formula  space group  system  method  Bader charge of the W atom in charge state +1 [e]  Bader charge of the W atom in charge state -1 [e]
zincblende gallium arsenide  F-43m, No. 216  W-for-Ga substitution  DFT (r2SCAN)  0.99  0.75